- BCl3* → BCl2* + Cl* on Mo(110): harmonic transition-state theory on r2SCAN+rVV10//rev-vdW-DF2 (remark: the same calculation in rev-vdW-DF2 missed its lab check on barriers) decadic logarithm of the forward rate coefficient in s⁻¹ at 200 °C 12.3, decadic logarithm of the forward rate coefficient in s⁻¹ at 300 °C 12.4, decadic logarithm of the forward rate coefficient in s⁻¹ at 400 °C 12.5, log10 k_b (s⁻¹ per site, unit coverages) at 300 °C 2.9, log10 of the probability of reaction per surface impingement from the gas at 300 °C 0.0